First-principles data

## HfTaS3Te in P3m1
MS-PBEl results
remark: doubtful: it includes the strain energy of another functional's geometry
heat of formation: -0.98 eV atom⁻¹

## BaAg₂CuF₈ in I4̄, tetragonal
DFT-PBEsol results
magnetic moment: 0.07 μ_B/atom

## SrAgTeI in P4/nmm
PBEsol+D3(BJ) results
heat of formation: -1.12 eV atom⁻¹

## HfGa₁₂ in Fm3̄m, cubic
PET-OMAD-S (machine-learned potential) results
volume: 22.1 Å3/atom

## C₂N₂ in Pbca, orthorhombic, (001) in-plane biaxial strain of -1%
GW (G0W0 from r²SCAN) results
theoretical smallest valence-to-conduction band gap at the same k-point: 8.965 eV

## LaSc₃As₄S₄ in Pm, monoclinic
MACE-MPA-0 (machine-learned potential) results
softest optical mode frequency at q = 0 (negative if unstable): 63.21 cm⁻¹

## Zr₆IrSb₂ in P6̄2m, hexagonal, (0001) in-plane biaxial strain of +1.2%
DFT-PBEsol results
volume: 21.5 Å3/atom

## PdNiSn₄ in P4/mmm, tetragonal, uniaxial strain ∥ [001]: +2.25%, transverse dimensions constant
SOGGA results
mean density of states in a window of roughly ±0.2 eV centred on E_F: 0.412 states/eV per atom
energy difference ΔE with respect to the unstrained lattice: 4.719 meV/atom
uniaxial stress (tension positive): 3.200 GPa

## NaV₂S₂O in P4/mmm, tetragonal
DFT-HSE06 results
theoretical band gap: 0.00 eV

## ordered Sn₀.₅Ge₀.₅Se in R3̄m, rhombohedral, uniaxial strain ∥ [112̄0]: +3%, transverse dimensions constant
DFT-PBEsol results
energy difference ΔE with respect to the unstrained lattice: 6.662 meV/atom
uniaxial stress (tension positive): 3.001 GPa

## NaSc2AsO6 in R3
DFT-PBEsol results
mass per unit volume: 4.151 g/cm^3
nearest-neighbor distance averaged over all atoms: 1.938 Å
lattice parameter a: 5.263 Å
cell length c: 14.20 Å
average As-site bond length (6 nearest neighbors): 1.866 Å

## C₁₂H₈AgN₅O₃ in C2, monoclinic
r²SCAN+D3(BJ) results
remark: without LO-TO splitting
ω_max(Γ): 3224 cm⁻¹

## Co4Ni3 in Cm
PET-OMat-S (machine-learned potential) results
heat of formation: 0.00 eV atom⁻¹

## Sc₆WO₁₂ in R3̄, rhombohedral, at a pressure of 4.5 GPa
DFT-PBEsol results
remark: doubtful
conduction-band effective mass: 3.87 m0

## CoAgAl in P3m1
DFT (LDA) results
magnetic moment: 0.50 μ_B/atom

## Ba3CaHf2S8 in P-3m1
DFT-PBEsol results
volume: 28.7 Å3/atom

## CoPtSi4 in P4/mmm
DFT-r2SCAN results
heat of formation: -0.44 eV atom⁻¹

## KSmSe₂ in R3̄m, rhombohedral, uniaxial strain ∥ [112̄0]: +2%, transverse dimensions constant
DFT-PBEsol results
nearest-neighbor distance averaged over all atoms: 3.011 Å
minimum first-shell distance around K: 3.304 Å
maximum first-shell K–neighbour separation r_max: 3.343 Å

## Cs₈SeSTe₂ in P2/m, monoclinic, fixed Rb₈SeSTe₂ cell
r²SCAN+rVV10 results
remark: doubtful
directionally averaged hole effective mass (harmonic mean): 1.794 m0

## K₄HF₃ in Pm3̄m, cubic
GW (G0W0 from r²SCAN) results
theoretical band gap: 7.55 eV

## Ti2GaN in P63/mmc, +2.25% uniaxial strain along [0001]
PET-OMat-S (machine-learned potential) results
energy difference ΔE with respect to the unstrained lattice: 4.521 meV/atom
uniaxial stress (tension positive): 4.785 GPa

## ZnHfNbC in P2/m
r²SCAN+SOC results
heat of formation: -0.55 eV atom⁻¹

## Zr₅Sb in Cmmm, orthorhombic
DFT-r2SCAN results
mean density of states in a window of roughly ±0.2 eV centred on E_F: 1.032 states/eV per atom

## Cd₃Hg₂Se₂Te₃ in Cm, monoclinic, (001) in-plane biaxial strain of +1.6%
HSEsol results
theoretical band gap: 0.18 eV